- dissociation of SbOF2 into SbOF and F in the gas phase: PBE0-D3(BJ)//ωB97X-D3(BJ) (remark: not checked against measurements) bond dissociation energy at 0 K 3.05 eV
- cleavage of the NbCl5–AsH3 bond in gas-phase NbCl5(AsH3): ωB97M-V//ωB97X-D3(BJ) (remark: not checked against measurements) bond dissociation energy at 0 K 0.41 eV